DFT results

We ran DFT (PBEsol) on B<sub>2</sub>NP (R3m) (remark: doubtful: the result may have an error that comes from the set-up or the analysis) and found that its mean distance from the B site to its first shell of neighbours is 1.698 Å.